Q: What does DFT (r2SCAN) give for RuSi [Pm3̄m] (relaxed [100] tensile loading at a fixed hydrostatic pressure of 4 GPa, with the pressurized crystal as the stress and strain reference) (remark: past the first instability in r2SCAN)?
A: The lowest phonon frequency at 8.8% tensile strain (small-supercell wavevectors, translational modes excluded, negative if imaginary) is -0.47 THz and the lowest phonon frequency at 10% tensile strain (small-supercell wavevectors, translational modes excluded, negative if imaginary) is -2.37 THz.

Task: estimate the DFT (PBEsol) result for an isolated Ta adatom on Ir(111) under 3% biaxial compressive strain (remark: the same calculation in r2SCAN+rVV10 missed its lab check on metal adatoms).
Answer: energy of adsorption from the free atom (negative for stable adsorption) -8.342 eV

Q: What does DFT (r2SCAN) give for cleavage fracture on a (100) plane decorated with Ag_Mo substitutional defects in Mo [Im3̄m] (2.52 Ag atoms/nm² (1 per 4 primitive surface cells), charge-neutral supercell, cleaved between atomic layers 1.58 Å apart, Ag on the relaxed cleavage surface) (remark: r2SCAN probably overstates the clean faces' magnetism)?
A: The Bader charge on Ag is -0.42 e, the minimum Ag-Mo distance is 2.834 Å and the z(Ag) − z(topmost host atom) is 0.38 Å.

Q: What does DFT (PBEsol) give for Pb on In's site in bixbyite In2O3 [Ia-3] (C2-symmetric In site, charge +1)?
A: The on-site force constant of Pb along the softest direction is 16.5 eV/Å², the middle eigenvalue of the on-site force-constant matrix of Pb is 20.5 eV/Å² and the Pb self-force constant along the stiffest principal axis is 23.7 eV/Å².